Simulation summary

monoclinic MoAcN₃ (space group C2/c) was studied in DFT (r2SCAN), where its shortest Mo–N bond length equals 1.77 Å and its shortest Ac–N bond length equals 2.52 Å.